| formula | symmetry | case | method | width W of the frontier d bands [eV] | strongest hopping in the frontier d bands [eV] | spread of the frontier d orbitals' levels [eV] |
|---|---|---|---|---|---|---|
| VSi2O6 | #2 | bands: r2scan | r²SCAN | 0.51 | 0.127 | 0.00 |